Q: What does scalar-relativistic r2SCAN give for the isolated neutral Be–Zn diatomic system (lowest electronic state found, classical scattering by the repulsive part of the potential, Be striking Zn at rest, by laboratory energy) (remark: not checked against measurements)?
A: The nuclear stopping cross section (at 114 eV) is 43.3 eV Å², the nuclear stopping cross section (at 341 eV) is 68.9 eV Å², the nuclear stopping cross section (at 1138 eV) is 96.0 eV Å² and the nuclear stopping cross section (at 3414 eV) is 113 eV Å².

Task: estimate the r2SCAN+rVV10 result for Si2Cl6 adsorbed on bare α-quartz SiO2(0001), closed by siloxane bridges (coverage 0.70 per nm², intact).
Answer: deformation energy of the surface 0.00 eV, deformation energy of the adsorbate 0.07 eV, interaction energy of the deformed adsorbate and surface -0.49 eV and nonlocal dispersion term of the adsorption energy -0.38 eV

Q: What does r2SCAN with half a core hole give for an O atom (of a hydroxyl; neighbours In at 2.17 Å (which has 6 O), In at 2.35 Å (6 O); H at 0.995 Å; 0.99 Å from the defect) at interstitial H (charge +1; as a hydroxyl; nearest metals In at 2.4 Å, In at 2.4 Å, In at 2.8 Å, In at 2.9 Å and In at 3.3 Å) in In2O3 (amorphous) (1 eV broadening, energy scale calibrated to ZnO's measured peak) (remark: such values missed their lab check; a learned potential made the glass)?
A: The peak energy of the O K-edge absorption (5th of 5 peaks) is 545.0 eV.

Task: estimate the LAK on r2SCAN geometries result for an O atom (bonded to 4 Zn at 1.89 to 1.96 Å) in amorphous gallium-zinc oxide (1:5 Ga:Zn) (defect-free, quenched sample 1) (remark: such values missed their lab check; a learned potential made the glass).
Answer: quadrupole coupling C_Q of ¹⁷O -1.20 MHz

Q: What does HSE06+D3(BJ)//r2SCAN+rVV10 give for Mn_4 on clean monoclinic HfO2(-111) (unreacted with the surface) (remark: the same calculation in r2SCAN+rVV10 missed its lab check; the program warned about an electronic state; its magnetic state differs between methods)?
A: The energy of the heaped or upright form less the flat-lying form is 0.24 eV.

Q: What does r2SCAN+rVV10 give for tetrakis(dimethylamido)hafnium adsorbed on a full inhibitor layer of 3-hexyne (bound by hexyne → C6H9* + ½ H2; 3.2 per nm²), less one molecule per cell, on bare Ru(0001) (1.57 nm² cell) (remark: a better pose may have been missed)?
A: The shortest distance from the molecule's Hf to an inhibitor's H is 3.13 Å, the height of the precursor's Hf above the undisturbed layer's top heavy atom is 3.4 Å and the net Bader charge of the adsorbed molecule is 0.02 e.

Q: What does DD-RSH-CAM give for Co on C's site in 4H-SiC (space group P63mc) (on the 2a site with 4 Si neighbours at a mean 1.89 Å) (remark: a further charge may be stable; this method missed its lab check)?
A: The highest stable charge is 3 e and the lowest stable charge is -1 e.

Task: estimate the PBEsol on HSE06 geometries result for interstitial H (charge +1; 1.5 Å into the amorphous Al2O3 from the interface; nearest its centre are H at 0.0 Å, O at 1.0 Å and O at 1.8 Å) in a stack of Hf0.5Zr0.5O2 (orthorhombic, (100) orientation) on Al2O3 (amorphous) (remark: atoms' shifts narrowly missed their lab check; one small model of the interface; the alloy is an ordered stand-in).
Answer: initial-state O 1s binding-energy shift caused by the defect (one atom 3.2 Å from the defect's centre) 0.30 eV, initial-state Zr 3d binding-energy shift caused by the defect (one atom 3.2 Å from the defect's centre) 0.22 eV and initial-state O 1s binding-energy shift caused by the defect (one atom 3.3 Å from the defect's centre) 0.12 eV

Q: What does LAK on r2SCAN geometries give for an O atom (bonded to 2 In and 1 Ga; 3.87 Å from the defect) at an O vacancy (charge +2; the missing O was bonded to 1 In and 2 Ga; nearest metals Ga at 1.9 Å, Ga at 2.0 Å, In at 2.6 Å, In at 3.0 Å and Zn at 3.5 Å) in amorphous InGaZnO4 of low density (5.24 g/cm³) (remark: such values missed their lab check; a learned potential made the glass)?
A: The quadrupole coupling C_Q of ¹⁷O is 3.61 MHz.

Task: estimate the HISS result for a V_O filled by one H in amorphous In-Ga-O, In:Ga = 1:5 (Fermi level at the conduction band minimum, against ½O2 and ½H2) (remark: a learned potential made the glass; not checked against measurements).
Answer: standard deviation over sites of the formation energy (charge +1) 0.42 eV

Task: estimate the r2SCAN meta-GGA result for the complex formed by phosphorus at the silicon position and carbon at the silicon position in β-Si3N4 (charge -3, C1 symmetry, local vibrational mode: the 3rd highest of 5 found about its light atoms, in a phonon gap) (remark: the defect has a further local mode, which wasn't calculated; further local modes may be missing).
Answer: share of the mode's kinetic energy (on the defect's P) 0.02

Task: estimate the HSE06 on r2SCAN geometries result for an O atom (bonded to 2 In and 1 Ga; 3.95 Å from the defect) at an O vacancy holding one H (charge +1; as H on metal; the missing O was bonded to 4 In; nearest metals In at 2.2 Å, In at 2.3 Å, In at 2.4 Å, In at 2.5 Å and In at 3.7 Å) in amorphous In-Ga oxide (In:Ga = 1:1) (remark: such values missed their lab check; a learned potential made the glass).
Answer: quadrupole coupling C_Q of ¹⁷O 5.78 MHz

Task: estimate the ωB97M-V//ωB97X-D3(BJ) result for the gas-phase dissociation RuCp2⁺ → RuCp⁺ + Cp (remark: not checked against measurements).
Answer: dissociation energy at 0 K 4.45 eV

Q: What does HSE06 hybrid DFT give for germanium at the selenium position in 2H-WSe2 (space group No. 194)?
A: The distance from the Ge atom to its nearest neighbour, W (charge 0) is 2.46 Å and the displacement of the Ge atom from the lattice site (charge 0) is 0.23 Å.

Q: What does PBEsol ΔSCF on r2SCAN+rVV10 geometries give for a surface Mo atom (bonded to O and 10 Mo, and to O of the adsorbate; 1.1 Å below the adsorbate-free surface's top heavy atom) beside reacted acetylacetone (enol) (split into C5H7O2 (on Mo) and H (on Mo)) on Mo(110), with half a layer of O in threefold hollows (2×1) (coverage 0.89 per nm²) (remark: its lab check passed, but had no case like this; other products may be lower)?
A: The core-level Mo 3d5/2 binding energy (from the Fermi level, calibrated to one measured line) is 228.11 eV and the core-level Mo 3d5/2 binding-energy shift (relative to the substrate's own line) is 0.21 eV.

Task: estimate the LAK on r2SCAN geometries result for an In atom (bonded to 6 O; 3.44 Å from the defect) at an O vacancy holding two H (charge 0; as two H on metals; the missing O was bonded to 2 In, 1 Ga and 1 Zn; nearest metals In at 1.8 Å, Ga at 2.1 Å, Zn at 2.4 Å, In at 2.4 Å and In at 3.4 Å) in non-crystalline In–Ga–Zn oxide with [In]:[Ga]:[Zn] = 2:3:1 (remark: such values missed their lab check, which had only other elements; a learned potential made the glass).
Answer: quadrupole coupling C_Q of ¹¹⁵In 137 MHz

Q: What does r2SCAN on r2SCAN+rVV10 geometries give for a cubic ZrO2 (111) slab model (space group P-43m, 5 cation layers, no substrate) (with 2 × (O replaced by 2 F) on each face per 45 Å² cell) (remark: not checked against measurements; the film left that phase as it relaxed, and what it became depends on the search)?
A: The excess energy per surface area (mean of both faces, relative to the crystal and free HF and H2O at 0 K) is -0.480 J/m², the energy relative to the bulk monoclinic (P21/c) phase and free HF and H2O at 0 K is -22.8 meV per cation and the magnitude of the difference between its faces' vacuum levels is 0.00 eV.

Q: What does ωB97M-V/SMD//B3LYP-D4 give for the aqueous cleavage of the Si-N bond of Si(OSi(OH)3)(OH)2-NHSiH3 (a cluster model of nitride with silica on it) by water (3 further explicit waters, in pure water, associative path) (remark: this method missed its lab check; in ωB97M-V/SMD it lies below a neighboring minimum, so is no barrier from that side)?
A: The Gibbs energy of the second transition state relative to the separated reactants (2 H transfers, 25 °C) is 64.9 kJ/mol.

Task: estimate the ωB97M-V//r2SCAN+rVV10 result for EtSH adsorbed on hydroxylated wurtzite ZnO(0001), with 5.6 bridging OH per nm² (coverage 0.92 per nm², reacted: split into C2H5S (on Zn) and H (on O), 1 S-H bond opened) (remark: not checked against measurements; the slab has an unscreened polarization field; other products may be lower).
Answer: reactive adsorption energy from the gas (negative if exothermic) -1.87 eV

Q: What does r2SCAN meta-GGA give for an O atom (bonded to 3 In and 1 Zn; 3.34 Å from the defect) at an O vacancy (charge 0; the missing O was bonded to 1 In and 3 Zn; nearest metals In at 1.5 Å, Zn at 1.7 Å, Zn at 2.4 Å, Zn at 2.4 Å and In at 3.4 Å) in amorphous In-Zn oxide (In:Zn = 1:1) (remark: such values missed their lab check; a learned potential made the glass)?
A: The quadrupole coupling C_Q of ¹⁷O is 2.08 MHz and the field-gradient asymmetry η is 0.63.

Q: What does PBEsol on rescaled r2SCAN geometries give for a free-standing [2-1-10] nanowire (d = 0.6 nm) of WC (space group No. 187) (8 atoms per repeat, as W4C4)?
A: The density of states at the Fermi level is 0.681 states/(eV atom).

Task: estimate the harmonic transition-state theory on rev-vdW-DF2 result for Al(C2H5)(a) → Al(a) + C2H5(a) on the (111) face of Al3Sc exposing both Al and Sc (remark: this method missed its lab check on barriers).
Answer: log10 of the forward rate constant in s⁻¹ (200 °C) 1.5, log10 of the forward rate constant in s⁻¹ (300 °C) 3.5, log10 of the forward rate constant in s⁻¹ (400 °C) 4.9 and log10 of the backward rate constant in s⁻¹ (300 °C, per site at unit coverages) 6.1

Task: estimate the r2SCAN meta-GGA result for an extra P atom in amorphous TiN (relaxed from the largest voids, mean over sites) (remark: this method missed its lab check; a learned potential made the glass; some hops don't start from their lowest state; single hops understate the barrier to diffusion).
Answer: barrier of the easiest single hop 1.84 eV and solution energy at the easiest hop's saddle (against bulk P) 1.30 eV

Q: What does LAK on r2SCAN geometries give for a Zn atom (neighbours O at 1.92, 1.96, 2.03 and 2.49 Å; nearest metal Ga at 2.82 Å; 1.78 Å from the defect) at an O vacancy (charge +1; the missing O was bonded to 1 In, 1 Ga and 2 Zn; nearest metals Ga at 1.6 Å, Zn at 1.8 Å, In at 2.6 Å, Zn at 2.8 Å and Ga at 3.4 Å) in non-crystalline In–Ga–Zn oxide with [In]:[Ga]:[Zn] = 1:3:2 (remark: not checked against measurements; a learned potential made the glass; the isotropic part lacks core polarization; this form is never the stable one in HSE06)?
A: The isotropic ⁶⁷Zn hyperfine coupling is 70.1 MHz, the principal ⁶⁷Zn hyperfine value (smallest in size) is 63.9 MHz, the principal ⁶⁷Zn hyperfine value (middle in size) is 65.6 MHz and the principal ⁶⁷Zn hyperfine value (largest in size) is 80.9 MHz.

Q: What does RPBE give for a Si dangling bond (backed by three Si, a model of the Pb1 centre) near the interface of Si4O5N2 on a Si(001) substrate (1.0 Å into the Si from interface 2, total charge 0, reaction: Si-H + H2O → Si-OH + H2) (remark: one path at one site in one model; the bonds that change differ from those named; not checked against measurements)?
A: The energy of the initial state relative to the neutral passivated site alone and H2O in the gas is 0.48 eV and the energy of the transition state relative to the neutral passivated site alone and H2O in the gas is 2.52 eV.

Task: estimate the B3LYP-D4/C-PCM result for the 2nd Si-N hydrolysis intermediate (Si nitride model cluster: Si(NH2)(OH)2-NH2, assisting species: H3PO4, solvent: water) (3 further explicit waters, etchant at 1 mol/L, associative path; at this point: adduct).
Answer: Si-N distance (bond to the leaving group) 2.008 Å

Q: What does ωB97M-V//ωB97X-D3(BJ) give for the dissociation of OsF4 into OsF3 and F in the gas phase (remark: not checked against measurements; a ground state's spin is unsure)?
A: The bond dissociation energy at 0 K is 4.20 eV.

Q: What does LAK on r2SCAN geometries give for a Zn atom (bonded to 4 O; to 5 O without the defect; 3.51 Å from the defect) at an O vacancy (charge 0; the missing O was bonded to 1 In, 2 Ga and 1 Zn; nearest metals Ga at 1.6 Å, In at 1.6 Å, Zn at 1.9 Å, Ga at 3.2 Å and Ga at 3.2 Å) in non-crystalline In–Ga–Zn oxide with [In]:[Ga]:[Zn] = 1:2:1 (remark: such values missed their lab check; a learned potential made the glass; includes a lasting rearrangement of the glass; the sign means little, as η is near 1)?
A: The quadrupole coupling C_Q of ⁶⁷Zn is 26.1 MHz.

Task: estimate the ωB97M-V//ωB97X-D3(BJ) result for the gas-phase dissociative electron attachment e⁻ + B(SiMe3)Cl2 → B(SiMe3)Cl + Cl⁻ (remark: not checked against measurements).
Answer: thermochemical threshold energy at 0 K 1.59 eV

Q: What does scalar-relativistic r2SCAN give for the isolated neutral O–Ba diatomic system (lowest electronic state found, relative to the separate atoms) (remark: not checked against measurements)?
A: The interaction energy (0.5 Å apart) is 867.9 eV, the interaction energy (0.6 Å apart) is 496.1 eV, the interaction energy (0.7 Å apart) is 302.8 eV, the interaction energy (0.8 Å apart) is 188.0 eV, the interaction energy (0.9 Å apart) is 112.9 eV and the interaction energy (1 Å apart) is 65.22 eV.

Task: estimate the RPBE//r2SCAN+rVV10 result for the reaction Hf* + 4 CF3COOH(g) → Hf vacancy holding 4 H + Hf(CF3COO)4(g) at a top Hf atom (originally bonded to 6 O) on unmodified (-111) face of monoclinic-phase HfO2 (1.31 nm² cell) (remark: r2SCAN+rVV10 missed its lab check on which materials etch).
Answer: overall reaction energy per atom removed -1.00 eV

Task: estimate the PBE0-D3(BJ)/SMD//B3LYP-D4 result for the aqueous reaction H2O2 + Ge(OH)(GeH3)3 → H2O + Ge(OOH)(GeH3)3 (undissociated molecules at 1 mol/L in pure water, no explicit solvent) (remark: checked against only a few measurements).
Answer: Gibbs energy of reaction at 25 °C 3.5 kJ/mol